We ran DFT (r2SCAN) on BaMgSn (space group P4/nmm) and found that its plasmonic quality −ε1/ε2 at 555 nm is 0.00, its reflectance at 555 nm is 51 %, its transmittance of daylight through a film 10 nm thick is 21 % and its contrast of the reflectance between polarisations at 555 nm is 1 points.
We ran DFT (r2SCAN) on RbLiZn2Te3 (space group Ama2) and found that its formation energy is -0.81 eV/atom.
When La$_{3}$GaN (space group Imma) is calculated with DFT (r2SCAN), the energy above competing phases is -35 meV/atom and the states at Fermi level is 0.47 per eV per atom.
When Rb2HgO2 (space group R-3m) is calculated with DFT (r2SCAN), the computed least direct gap is 2.66 eV.